{"formula": "amorphous In-Zn oxide (In:Zn = 1:2)", "case": "Zn atom (bonded to 4 O; 3.59 Å from the defect) at interstitial H (charge -1; as a hydroxyl; nearest metals Zn at 2.3 Å, Zn at 2.4 Å, In at 2.8 Å, Zn at 3.0 Å and In at 3.0 Å)", "xc": "HSE06 on r2SCAN geometries", "remark": "such values missed their lab check; a learned potential made the glass; it may ionize in a larger cell; metals trap two of the electrons, and in HSE06 such forms are almost never as stable as charge +1", "⁶⁷Zn quadrupole coupling constant (C_Q) [MHz]": 8.6}
{"formula": "amorphous Ga-Zn oxide (Ga:Zn = 1:1)", "case": "Zn atom (bonded to 4 O; 2.45 Å from the defect) at interstitial H (charge -1; as a hydroxyl; nearest metals Zn at 2.5 Å, Zn at 2.6 Å, Zn at 3.0 Å, Ga at 3.0 Å and Zn at 3.2 Å)", "xc": "HSE06 on r2SCAN geometries", "remark": "such values missed their lab check; a learned potential made the glass; metals trap two of the electrons", "⁶⁷Zn quadrupole coupling constant (C_Q) [MHz]": -24.7}
{"formula": "amorphous In-Ga-Zn-O (In:Ga:Zn = 1:3:6)", "case": "Zn atom (bonded to 4 O; 2.81 Å from the defect) at an O vacancy (charge +2; the missing O was bonded to 1 Ga and 3 Zn; nearest metals Zn at 1.7 Å, Ga at 2.3 Å, Ga at 2.6 Å, Zn at 2.8 Å and Zn at 2.8 Å)", "xc": "LAK on r2SCAN geometries", "remark": "such values missed their lab check; a learned potential made the glass; includes a lasting rearrangement of the glass; the sign means little, as η is near 1", "⁶⁷Zn quadrupole coupling constant (C_Q) [MHz]": 27.9}
{"formula": "indium zinc oxide (amorphous, 1 In per 3 Zn)", "case": "Zn atom (bonded to 3 O; to 4 O without the defect; 1.47 Å from the defect) at an O vacancy with one H 3.0 Å away (charge -1; as H on metal; the missing O was bonded to 1 In and 3 Zn; the metals nearest to the vacant site are Zn at 1.4 Å, Zn at 1.5 Å, In at 2.1 Å, Zn at 2.5 Å and Zn at 3.2 Å)", "xc": "HSE06 on r2SCAN geometries", "remark": "such values missed their lab check; a learned potential made the glass; it may ionize in a larger cell; metals trap two of the electrons, and in HSE06 such forms are almost never as stable as charge +1", "⁶⁷Zn quadrupole coupling constant (C_Q) [MHz]": 14.7}